Simulation summary

formula  case  method  remark  E_diss at 0 K [eV]
gas-phase dissociation TiCl3(OMe)⁻ → TiCl3 + OCH3⁻  -  ωB97M-V//ωB97X-D3(BJ)  not checked against measurements; unsure, as CCSD(T) disagrees  4.78
gas-phase dissociation CF3CF=CH2⁻ → CF3CCH2 + F⁻  parent molecule: 2,3,3,3-tetrafluoropropene  ωB97M-V//ωB97X-D3(BJ)  not checked against measurements; the ion is at best metastable  1.60
the gas-phase dissociation SiCl3(NHtBu)⁻ → SiCl3⁻ + NHtBu  -  ωB97M-V//ωB97X-D3(BJ)  not checked against measurements  1.72
the gas-phase dissociation PtO3⁻ → PtO2 + O⁻  -  ωB97M-V//ωB97X-D3(BJ)  not checked against measurements  4.14
gas-phase reaction Nb(O)H3⁻ → NbH3 + O⁻  -  ωB97M-V//ωB97X-D3(BJ)  not checked against measurements; unsure, as CCSD(T) disagrees; a structure keeps a stray imaginary mode  7.92
gas-phase dissociation GaMe2(OiPr)⁺ → GaMe2 + OiPr⁺ (rearranged)  -  ωB97M-V//ωB97X-D3(BJ)  not checked against measurements  1.07
gas-phase dissociation Mo(allyl)(CO)2⁺ → Mo(CO)2⁺ + allyl  -  ωB97M-V//ωB97X-D3(BJ)  not checked against measurements; far from the other functionals  3.01
dissociation of gas-phase Si(SiH3)F2⁺ into Si(SiH3)F⁺ and F  -  ωB97M-V//ωB97X-D3(BJ)  not checked against measurements  6.13
GaBrI⁺ → Br⁺ + GaI in the gas phase  -  ωB97M-V//ωB97X-D3(BJ)  not checked against measurements  5.65
the gas-phase dissociation PH(CF3)⁺ (rearranged) → PH + CF3⁺  -  ωB97M-V//ωB97X-D3(BJ)  not checked against measurements  3.62
gas-phase dissociation Ru(allyl)I(CO)⁺ → Ru(allyl)I + CO⁺  -  ωB97M-V//ωB97X-D3(BJ)  not checked against measurements  8.02
gas-phase reaction ZrH2F2⁻ → ZrHF2 + H⁻  -  ωB97M-V//ωB97X-D3(BJ)  not checked against measurements  3.19
RuF3Cl⁻(g) → RuF2Cl⁻(g) + F(g)  -  ωB97M-V//ωB97X-D3(BJ)  not checked against measurements  4.46
the gas-phase dissociation Ga(SMe)3⁺ → Ga(SMe)2 + SMe⁺  -  ωB97M-V//ωB97X-D3(BJ)  not checked against measurements  3.90
breakup of free BH2(CO)⁺ into the CO⁺ fragment ion and its neutral partner BH2  -  ωB97M-V//ωB97X-D3(BJ)  not checked against measurements; unsure, as CCSD(T) disagrees  7.90
the gas-phase dissociation MoCl4(NEt2)⁻ → MoCl3(NEt2) + Cl⁻  -  ωB97M-V//ωB97X-D3(BJ)  not checked against measurements  2.34
the gas-phase dissociation RhOF2⁺ → RhOF⁺ + F  -  ωB97M-V//ωB97X-D3(BJ)  not checked against measurements; a ground state's spin is unsure  2.00
gas-phase dissociation Mo(EtCp)2H⁻ → Mo(EtCp)2⁻ + H  -  ωB97M-V//ωB97X-D3(BJ)  not checked against measurements  2.78
gas-phase dissociation Ru(allyl)I(CO)⁻ → RuI(CO) + allyl⁻  -  ωB97M-V//ωB97X-D3(BJ)  not checked against measurements; a ground state's spin is unsure  4.67
gas-phase dissociation n-C6H14⁺ → CH3CH2CH2CH2CH2 + CH3⁺  parent molecule: hexane  ωB97M-V//ωB97X-D3(BJ)  not checked against measurements  3.67
TaFCl4⁻(g) → TaCl4⁻(g) + F(g)  -  ωB97M-V//ωB97X-D3(BJ)  not checked against measurements; a ground state's spin is unsure  5.99
gas-phase dissociation MoCl4(PMe3)2⁻ → MoCl3(PMe3)2 + Cl⁻  -  ωB97M-V//ωB97X-D3(BJ)  not checked against measurements  2.46
gas-phase dissociation Si(nBu)F2⁻ → Si(nBu)F + F⁻  -  ωB97M-V//ωB97X-D3(BJ)  not checked against measurements  3.44
gas-phase dissociation SiF(NMe2)2⁻ → Si(NMe2)2 + F⁻  -  ωB97M-V//ωB97X-D3(BJ)  not checked against measurements  2.63
dissociation of gas-phase PI2⁺ into PI⁺ and I  -  ωB97M-V//ωB97X-D3(BJ)  not checked against measurements  2.42
gas-phase dissociation RhCp(CO)(CNMe)⁺ → RhCp(CO) + CNMe⁺  CNMe: methyl isocyanide  ωB97M-V//ωB97X-D3(BJ)  not checked against measurements; a ground state's spin is unsure  7.20
gas-phase dissociation SnMe3(GeH3)⁻ → SnMe3⁻ + GeH3  -  ωB97M-V//ωB97X-D3(BJ)  not checked against measurements; the ion is at best metastable  1.07
gas-phase dissociation Ru(O2CH)2⁺ → Ru(O2CH) + O2CH⁺ (rearranged)  -  ωB97M-V//ωB97X-D3(BJ)  not checked against measurements  3.23
gas-phase dissociation ZnMe(CF3)⁺ → Zn(CF3) + CH3⁺  -  ωB97M-V//ωB97X-D3(BJ)  not checked against measurements  3.16
gas-phase dissociation ZrEtCl3⁻ → ZrCl3 + C2H5⁻  -  ωB97M-V//ωB97X-D3(BJ)  not checked against measurements  4.29
the gas-phase dissociation GaCl2(OSiH3)⁻ → GaCl(OSiH3) + Cl⁻  -  ωB97M-V//ωB97X-D3(BJ)  not checked against measurements  2.38
gas-phase dissociation PH2(SiMe3)⁺ → PH(SiMe3)⁺ (rearranged) + H  -  ωB97M-V//ωB97X-D3(BJ)  not checked against measurements  2.25